Within DFT (r2SCAN), Nb5Ru6Pd (No. 71) is found to have an imaginary part of the interband dielectric function at 0.5 eV of 69, an imaginary part of the interband dielectric function at 0.75 eV of 43, an imaginary part of the interband dielectric function at 1 eV of 39, an imaginary part of the interband dielectric function at 1.25 eV of 37, an imaginary part of the interband dielectric function at 1.5 eV of 38 and an imaginary part of the interband dielectric function at 2 eV of 39. Within DFT (r2SCAN), CaHf4S8 (R-3m) is found to have an imaginary part of the interband dielectric function at 3 eV of 10 and an imaginary part of the interband dielectric function at 5 eV of 3.0. Within DFT (r2SCAN), HfNiRhIr (Pmmm) is found to have an imaginary part of the interband dielectric function at 3 eV of 26 and an imaginary part of the interband dielectric function at 5 eV of 10. Ca2AuZn7 (No. 115) was studied in DFT (r2SCAN), where its imaginary part of the interband dielectric function at 3 eV equals 4.3 and its imaginary part of the interband dielectric function at 5 eV equals 5.2. Within DFT (r2SCAN), Y2Rh3In (No. 164) is found to have an imaginary part of the interband dielectric function at 3 eV of 12 and an imaginary part of the interband dielectric function at 5 eV of 9.7. Within DFT (r2SCAN), Mg3Ga2Sn (No. 123) is found to have an imaginary part of the interband dielectric function at 3 eV of 13 and an imaginary part of the interband dielectric function at 5 eV of 2.0. Mg2Pd5GeSi2 (No. 127) was studied in DFT (r2SCAN), where its imaginary part of the interband dielectric function at 0.5 eV equals 109, its imaginary part of the interband dielectric function at 0.75 eV equals 57, its imaginary part of the interband dielectric function at 1 eV equals 50, its imaginary part of the interband dielectric function at 1.25 eV equals 35, its imaginary part of the interband dielectric function at 1.5 eV equals 23 and its imaginary part of the interband dielectric function at 2 eV equals 13. alpha-pentatantalum trisilicide (No. 140) was studied in DFT (r2SCAN), where its imaginary part of the interband dielectric function at 3 eV equals 17 and its imaginary part of the interband dielectric function at 5 eV equals 11. DyCu3Mn4O12 (Im-3) was studied in r2SCAN+U, where its imaginary part of the interband dielectric function at 3 eV equals 6.1 and its imaginary part of the interband dielectric function at 5 eV equals 6.2. HfPtGe (No. 62) was studied in DFT (r2SCAN), where its imaginary part of the interband dielectric function at 0.5 eV equals 27, its imaginary part of the interband dielectric function at 0.75 eV equals 19, its imaginary part of the interband dielectric function at 1 eV equals 19, its imaginary part of the interband dielectric function at 1.25 eV equals 25, its imaginary part of the interband dielectric function at 1.5 eV equals 30 and its imaginary part of the interband dielectric function at 2 eV equals 22. BaCaAg2 (No. 123) was studied in DFT (r2SCAN), where its imaginary part of the interband dielectric function at 3 eV equals 7.0 and its imaginary part of the interband dielectric function at 5 eV equals 3.3. Within DFT (r2SCAN), W2Mo (No. 12) is found to have an imaginary part of the interband dielectric function at 3 eV of 24 and an imaginary part of the interband dielectric function at 5 eV of 24.